DFT results

formula	space group	method	remark	result
tetragonal Mn2Pd	No. 139	r2SCAN	-	highest magnetic moment on any atom 3.97 Bohr magnetons; magnetization 0.00 T; magnitude of the spin polarisation of the Fermi-level density of states 0.00 %; energy advantage of parallel spin alignment over the best alternative arrangement -269 meV per magnetic atom
Ru2VGe	Fm-3m	PBEsol	-	highest magnetic moment on any atom 0.85 Bohr magnetons; magnetization 0.00 T; magnitude of the spin polarisation of the Fermi-level density of states 0.00 %; energy advantage of parallel spin alignment over the best alternative arrangement -6 meV per magnetic atom
orthorhombic Ba3CaU4Pt8	No. 35	r2SCAN	-	highest magnetic moment on any atom 2.21 Bohr magnetons; magnetization 0.00 T; magnitude of the spin polarisation of the Fermi-level density of states 0.00 %; energy advantage of parallel spin alignment over the best alternative arrangement -17.9 meV per magnetic atom
rhombohedral Fe2Ir3	No. 166	r2SCAN	-	highest magnetic moment on any atom 3.08 Bohr magnetons; magnetization 0.00 T; magnitude of the spin polarisation of the Fermi-level density of states 0.00 %; energy advantage of parallel spin alignment over the best alternative arrangement -61 meV per magnetic atom
monoclinic GdAg16Hg7GaGe7Te16Se16	No. 3	r2SCAN+rVV10	the magnetic order is undecided	highest magnetic moment on any atom 7.02 Bohr magnetons; magnetization 0.04 T; energy advantage of parallel spin alignment over the best alternative arrangement 0.0 meV per magnetic atom
orthorhombic MnNi2Pt3	No. 47	r2SCAN	the magnetic order is undecided	highest magnetic moment on any atom 3.98 Bohr magnetons; magnetization 0.94 T; magnitude of the spin polarisation of the Fermi-level density of states 50 %; energy advantage of parallel spin alignment over the best alternative arrangement 3 meV per magnetic atom
orthorhombic CsTi3O6	No. 63	r2SCAN	the magnetic order is undecided	highest magnetic moment on any atom 0.38 Bohr magnetons; magnetization 0.07 T; energy advantage of parallel spin alignment over the best alternative arrangement 0.0 meV per magnetic atom
monoclinic CoRhGe2	No. 4	r2SCAN	-	highest magnetic moment on any atom 1.09 Bohr magnetons; magnetization 0.00 T; energy advantage of parallel spin alignment over the best alternative arrangement -33 meV per magnetic atom